At the BEEF-vdW level, NiSeS5F2 in P1 (remark: doubtful: it includes the strain energy of another functional's geometry) shows an energy of mixing from NiS6F2 and NiSe6F2 in the P-1 structure of 0.696 meV/atom.
According to DD-r2SCANH, orthorhombic ZrCaO₃ in Pnma has an onset of strong absorption (10 per μm) of 6.772 eV, a reflectance at 589 nm of 10.30 %, a refractive index at 589 nm of 1.946, an extinction coefficient at 589 nm of 0.000, a refractive index at 193 nm of 2.483 and an extinction coefficient at 193 nm of 0.002. When ZrCaO3 (Pnma) is measured, the refractive index is 2.05 (orthorhombic perovskite, at 589 nm, least principal value).
According to HISS, the (100) surface of Ti5ZnGa2 in I4/mmm (4.0 Å film) has a work function of 4.1 eV.
According to hybrid DFT (HSE06), a (010)-oriented surface of In₅TaTi₆ in Cmmm (13.1-Å-thick slab) (remark: doubtful: it includes the strain energy of another functional's geometry) has a surface energy of 1.4 J/m².
At the rVV10 level, Ge substituting for Mo in alpha-MoO3 in Pnma (12.5% Ge) (remark: doubtful: the cell isn't fully relaxed) shows a net spin moment of the cell of 2 μB and a largest spin moment on one atom of 0.897 μB.
According to DFT (r2SCAN), the (100) surface of Ga3Al2P5 in C2 (8.6 Å film) has a surface energy of 1.5 J/m².
At the hybrid DFT (HSE06) level, Y5HfN6 in C2/m shows a density of states within about 0.4 eV of the Fermi level of 0.112 states/eV per atom.
According to DFT (LDA), neutral interstitial carbon (Cᵢ) in AgYMg₂ in F-43m (cell size N_atoms = 32) has a density of states within about 0.4 eV of the Fermi level of 0.514 states/eV per atom.